Calculated properties

Q: What does HSE06 give for Al2B4As3PSb2 (space group Cm)?
A: The mean P NN distance is 1.979 Å and the mean As NN distance is 2.164 Å.

Q: What does r2SCAN give for LuInSe2 (space group R3m) (under biaxial strain of -0.5% in the (0001) plane)?
A: The elastic strain energy is 0.372 meV atom⁻¹ and the average in-plane normal stress (+ tensile, − compressive) is -0.429 GPa.

Q: What does HSE06 give for Cs2Li2SnO4 (space group C2/m)?
A: The electron effective mass m* is 0.41 m₀.

Task: estimate the PET-MAD-S 1.6+D3(BJ) (machine-learned potential) result for NaYLuF7 (space group Amm2) (remark: without LO-TO splitting).
Answer: highest-frequency Γ mode without LO–TO splitting 538 cm^-1

Q: What does PBEsol give for Fr3CsBr4Cl4 (space group Amm2)?
A: The Hill-averaged shear modulus GH is 4.72 GPa, the Hill-averaged Young's modulus is 12.13 GPa, the maximum zone-centre vibrational frequency of the computational cell is 240.8 cm^-1, the mixing enthalpy with respect to C2/m FrBrCl and C2/m CsBrCl is 0.483 meV atom⁻¹, the Poisson's ratio (Voigt–Reuss–Hill average) is 0.284 and the vL (polycrystal) is 1.926 km s⁻¹.

Task: estimate the r2SCAN+D3(BJ) result for AuBiOSe (space group P4/nmm) (remark: without LO-TO splitting).
Answer: highest-frequency Γ mode without LO–TO splitting 412 cm^-1

Q: What does optB88-vdW give for LiCuH (space group P4/mmm) (on the lattice of LiPdH)?
A: The electronic density of states near the Fermi level (within about 0.2 eV) is 0.236 states/eV per atom, the mean magnitude of the group velocity on the Fermi surface is 8.364 10⁵ m/s, the Drude plasma energy ħω_p averaged over directions is 6.739 eV, the ab-plane unscreened plasma frequency is 7.078 eV, the Drude plasma energy ħω_p along the c axis is 6.003 eV and the ρ × λ (directional average) is 9.568 10⁻¹⁶ Ω m².

Q: What does PBEsol give for MgTi2Mo (space group P4/mmm)?
A: The electronic density of states near the Fermi level (within about 0.2 eV) is 1.055 states/eV per atom, the mean magnitude of the group velocity on the Fermi surface is 2.607 10⁵ m/s, the Hill-averaged shear modulus GH is 36.33 GPa, the Hill-averaged Young's modulus is 96.87 GPa, the C11 is 206.2 GPa and the C12 is 86.94 GPa.